Calculated properties

When TiV4Mo (F-43m) is calculated with PBEsol, the atomic volume is 14.0 A^3/atom.
We ran evGW@r²SCAN on Pb$_2$ZrSnO$_6$ (Pmm2, No. 25) (+2% biaxial strain in the (001) plane, other dimensions held) and found that its calculated E$_g$^dir is 4.044 eV.
When the rubidium potassium copper phosphide RbK₂Cu₃P₂ (R3̄m, no. 166) (uniaxial [112̄0] strain of +0.75%) is calculated with HSE06, the calculated E$_g$^dir is 2.062 eV, the strain energy per atom is 0.111 meV/atom and the tension-positive uniaxial stress is 0.193 GPa.
When Zr$_3$In$_2$Ga (P4/mmm, No. 123) is calculated with HSE06, the DOS within ~0.2 eV of E$_F$ is 0.530 states/eV per atom, the isotropic shear modulus μ (Hill approximation) is 58.68 GPa, the isotropic Young's modulus in the Voigt–Reuss–Hill (VRH) scheme is 148.5 GPa, the c$_{11}$ is 180.1 GPa, the c$_{12}$ is 68.55 GPa and the c$_{13}$ is 70.82 GPa.
We ran r²SCAN+rVV10 on NiSb$_4$Te$_7$ (P-3m1, No. 164) (at 6 GPa) and found that its unit-cell edge length a is 4.037 Å, its cell parameter along the c axis is 22.61 Å, its crystal density is 7.488 g cm⁻³, its mean nearest-neighbour (NN) spacing is 2.879 Å, its shortest bond length from Te to its first coordination sphere is 2.657 Å and its longest Te–X distance (X = first-shell neighbor) is 3.068 Å.
When Ba$_2$UCu$_2$S$_5$ (C2/m, No. 12) is calculated with PET-OMat-S+D3(BJ) (machine-learned potential) (remark: without LO-TO splitting), the highest optical phonon frequency at Γ is 350 1/cm.
When Ba$_3$Mg$_2$Cu$_2$Bi$_4$ (P-3m1, No. 164) is calculated with vdW-DF2, the formation energy from the elements is -0.68 eV atom⁻¹.
We ran rVV10 on La$_2$CCl$_2$ (P-3m1, No. 164) and found that its atomic volume is 26.3 A^3/atom.
We ran PBEsol on Ni9BiSb2O3 (P-3m1) (+3.6% shear strain between [0001] and [1-100]) (remark: doubtful: a reported test of magnetic order or of stability may not show what is said of it) and found that its strain energy per atom is -0.062 meV/atom and its stress in shear is -0.134 GPa.
When Cu$_4$ZnGa$_3$ (R-3m, No. 166) is calculated with HSE06, the DOS within ~0.2 eV of E$_F$ is 0.231 states/eV per atom.
When Ca$_2$TiSnPN$_3$ (Pm, No. 6) (-2.4% biaxial strain in the (001) plane) is calculated with PBEsol, the DOS within ~0.2 eV of E$_F$ is 0.109 states/eV per atom, the strain energy per atom is 11.57 meV/atom and the avg. in-plane stress (+ = tension) is -5.103 GPa.
When Ru4NiRh3Co6 (Pm) is calculated with PBEsol, the atomic volume is 12.2 A^3/atom.
When Ge$_3$Si$_2$C (P3m1, No. 156) is calculated with GFN1-xTB (tight binding) (remark: without LO-TO splitting), the highest optical phonon frequency at Γ is 487 1/cm.
When Ni$_5$GaSe$_2$ (I4/mmm, No. 139) (-3% biaxial strain in the (001) plane, other dimensions held) is calculated with r²SCAN+rVV10, the mean nearest-neighbour (NN) spacing is 2.326 Å, the shortest bond length from Ga to its first coordination sphere is 2.434 Å and the longest Ga–X distance (X = first-shell neighbor) is 2.497 Å.
We ran PBEsol on Zr$_2$Ag$_2$Ga$_3$Sn (Fmmm, No. 69) and found that its atomic volume is 18.0 A^3/atom.
We ran SG4 on Hg$_2$SiSe$_4$ (I-42m, No. 121) (on the lattice of Hg2SiS4) and found that its bulk modulus B is 52 GPa.